{"formula": "Li2Ni3AlO6", "sg": "C2", "xc": "r2SCAN+U", "shear modulus [GPa]": 102, "Young's modulus [GPa]": 253}
{"formula": "Ba3BiN", "sg": "P63/mmc", "xc": "r2SCAN+rVV10", "shear modulus [GPa]": 17, "Young's modulus [GPa]": 42}
{"formula": "PbCu2O2", "sg": "C2/c, no. 15", "xc": "r2SCAN+rVV10", "shear modulus [GPa]": 20, "Young's modulus [GPa]": 55}
{"formula": "Sr2Pt2Cd", "sg": "Immm", "xc": "r2SCAN+rVV10", "shear modulus [GPa]": 30, "Young's modulus [GPa]": 79}
{"formula": "ZrTaN", "sg": "P4/nmm", "xc": "r²SCAN", "shear modulus [GPa]": 111, "Young's modulus [GPa]": 285}
{"formula": "Ta2Cr2C3", "sg": "C2/m, no. 12", "xc": "r²SCAN", "shear modulus [GPa]": 156, "Young's modulus [GPa]": 379}
{"formula": "CoBe4", "sg": "I4/m", "xc": "r²SCAN", "shear modulus [GPa]": 119, "Young's modulus [GPa]": 285}
{"formula": "Nb5Si3", "sg": "I4/mcm, no. 140", "lab value": "Young's modulus 330 GPa", "xc": "r²SCAN", "shear modulus [GPa]": 113, "Young's modulus [GPa]": 285}
{"formula": "Hf3PSe3", "sg": "I4132, no. 214", "xc": "r2SCAN+rVV10", "shear modulus [GPa]": 62, "Young's modulus [GPa]": 149}
{"formula": "Cu2TiTe3", "sg": "C2/m, no. 12", "xc": "r²SCAN", "shear modulus [GPa]": 28, "Young's modulus [GPa]": 69}
{"formula": "Pd4Si", "sg": "Cmmm, no. 65", "lab value": "Pd4Si (amorphous): shear modulus 35.5 GPa (293 K), Young's modulus 88 GPa", "xc": "r²SCAN", "shear modulus [GPa]": 57, "Young's modulus [GPa]": 154}
{"formula": "Zr3SiO8", "sg": "P-43m", "xc": "r²SCAN", "shear modulus [GPa]": 101, "Young's modulus [GPa]": 265}
{"formula": "Li4SnSe4", "sg": "Pnma", "xc": "r2SCAN+rVV10", "shear modulus [GPa]": 13, "Young's modulus [GPa]": 34}
{"formula": "Pd3Bi2S2", "sg": "I213", "xc": "r2SCAN+rVV10", "shear modulus [GPa]": 17, "Young's modulus [GPa]": 47}
{"formula": "Dy3GaO6", "sg": "Cmc21", "xc": "r²SCAN", "shear modulus [GPa]": 70, "Young's modulus [GPa]": 183}
{"formula": "AgSb2F12", "sg": "P-1, no. 2", "xc": "r²SCAN", "shear modulus [GPa]": 8, "Young's modulus [GPa]": 21}
{"formula": "BaMg2P2", "sg": "P-3m1, no. 164", "xc": "r²SCAN", "shear modulus [GPa]": 41, "Young's modulus [GPa]": 98}
{"formula": "In2ZrSe3", "sg": "P21/m, no. 11", "xc": "r²SCAN", "shear modulus [GPa]": 9, "Young's modulus [GPa]": 22}
{"formula": "CaMn2Bi2", "sg": "P-3m1, no. 164", "xc": "r²SCAN", "shear modulus [GPa]": 23, "Young's modulus [GPa]": 59}
{"formula": "Ca3Ga2Ge4O14", "sg": "C2, no. 5", "xc": "r²SCAN", "shear modulus [GPa]": 43, "Young's modulus [GPa]": 115}
{"formula": "Y2TiO5", "sg": "Pnma, no. 62", "xc": "r²SCAN", "shear modulus [GPa]": 79, "Young's modulus [GPa]": 201}
{"formula": "CuInGeSe4", "sg": "I-4, no. 82", "xc": "r²SCAN", "shear modulus [GPa]": 20, "Young's modulus [GPa]": 50}
{"formula": "In4As3Se", "sg": "I-42m, no. 121", "xc": "r2SCAN+rVV10", "shear modulus [GPa]": 12, "Young's modulus [GPa]": 32}
{"formula": "SmPd2Ga2", "sg": "I4/mmm, no. 139", "xc": "r²SCAN", "shear modulus [GPa]": 24, "Young's modulus [GPa]": 67}
{"formula": "CuGa3As2Se2", "sg": "P-4m2, no. 115", "xc": "r2SCAN+rVV10", "shear modulus [GPa]": 38, "Young's modulus [GPa]": 98}
{"formula": "SrBi3Fe3TiO12", "sg": "R3", "xc": "r2SCAN+U", "shear modulus [GPa]": 53, "Young's modulus [GPa]": 137}
{"formula": "PmAl3", "sg": "P63/mmc, no. 194", "xc": "r²SCAN", "shear modulus [GPa]": 47, "Young's modulus [GPa]": 115}
{"formula": "CaMg14NiO16", "sg": "Pmmm", "xc": "r2SCAN+U", "shear modulus [GPa]": 125, "Young's modulus [GPa]": 299}
{"formula": "AgInSiS4", "sg": "I-4, no. 82", "xc": "r2SCAN+rVV10", "shear modulus [GPa]": 14, "Young's modulus [GPa]": 38}
{"formula": "Tb3CuSnSe7", "sg": "P63", "xc": "r2SCAN+rVV10", "shear modulus [GPa]": 26, "Young's modulus [GPa]": 68}
{"formula": "marcasite-type FeP2", "sg": "Pnnm, no. 58", "xc": "r²SCAN", "shear modulus [GPa]": 170, "Young's modulus [GPa]": 392}
{"formula": "orthorhombic perovskite LaCrO3", "xc": "r2SCAN+U", "shear modulus [GPa]": 99, "Young's modulus [GPa]": 252}